Calculated properties

Bi2SbTe5 (P-3m1, No. 164) by r2SCAN+rVV10 → formation energy -0.20 eV/atom
BaIrO5 (P-1, No. 2) by DFT-r2SCAN → volume 13.8 Å³/atom
PtGa2TiO6 (P2/m, No. 10), NM calculation by DFT-r2SCAN → formation energy -1.93 eV/atom
LuTaRu4Sn2 (P4/mmm, No. 123) by DFT-r2SCAN → density 12.57 g/cm³, energy above competing phases 65 meV/atom, cohesive energy 5.97 eV/atom, states at Fermi level 0.07 per eV per atom
Ni9N (I4/mmm, No. 139) by DFT-r2SCAN → formation energy 0.12 eV/atom
SrCu4O3 (Pmma) by DFT-r2SCAN → density 6.34 g/cm³, energy above competing phases 27 meV/atom, cohesive energy 4.37 eV/atom, states at Fermi level 0.10 per eV per atom
Sc2InN3 (P63/mcm) by DFT-r2SCAN → volume 12.1 Å³/atom
Rb2ScSbSe4 (R-3m) by DFT-HSE06 → computed band gap 1.50 eV
2H-WSe2 (P63/mmc) by G0W0@r2SCAN (with r2SCAN's spin-orbit coupling added) → computed least direct gap by G0W0 with spin-orbit coupling 1.71 eV, computed excess of the least direct gap over the band gap by G0W0 with spin-orbit coupling 0.32 eV
V2WO7 (P21/c, No. 14) by r2SCAN+U+rVV10 → energy above competing phases 25 meV/atom
AsTeSe (Pm, No. 6) by optB86b-vdW → magnetic moment 0.00 μB/atom
antimonic oxide (Sb2O5) (C2/c, No. 15) by DFT-r2SCAN → bulk modulus 151 GPa
CaFeGe (P4/nmm, No. 129) by DFT-r2SCAN → largest atomic moment 2.87 μB, magnetisation 0.00 T, size of the spin polarisation at Fermi level 0.00 %, lead of parallel spins over the best other order -171.6 meV per magnetic atom
Sc2Ag3Ge3 (Imma, No. 74) by DFT-r2SCAN → density 7.18 g/cm³, energy above competing phases 46 meV/atom, cohesive energy 3.94 eV/atom, states at Fermi level 0.42 per eV per atom
Ag2ReCl6 (R-3) by r2SCAN+rVV10 → largest atomic moment 1.77 μB, magnetisation 0.00 T, lead of parallel spins over the best other order -21 meV per magnetic atom
Li2AcV2O6 (I4/mmm, No. 139) by DFT-r2SCAN → formation energy -2.67 eV/atom